- Sc2Te3 [R-3c], (0001) surface, 13.2 Å film: PBEsol electron affinity 5.09 eV